Calculated properties

Rb3TeO4F (P-43m) | DFT-r2SCAN | mean Bader charge (Rb) 0.89 e | mean Bader charge (Te) 3.11 e | mean Bader charge (O) -1.22 e | mean Bader charge (F) -0.88 e
Hf4AlSn (I422) | DFT-r2SCAN | interband ε2 (3 eV) 14 | interband ε2 (5 eV) 7.3
RbNdMnTe3 (Cmcm) | DFT-HSE06 (remark: 4f levels left out) | theoretical least direct gap 2.22 eV | theoretical band gap with spin-orbit coupling 1.88 eV
Ba2FeN2 (C2/m) | DFT-r2SCAN | net moment 0.00 μB/atom